Calculated properties

bare monoclinic-phase ZrO$_{2}$ ($\bar{1}$11) substrate, Zr atom (bonded to 4 N, and to 2 O of the surface) of intact adsorbed Zr(NMe2)4, adsorption density 0.75 nm⁻²
functional: HSE06 ΔSCF on r2SCAN+rVV10 geometries
remark: its lab check passed, but had no case like this; at best metastable, as a reacted form is lower; less sure for a transition metal in a compound
core-level Zr 3d5/2 binding-energy shift (relative to the substrate's own line): -1.14 eV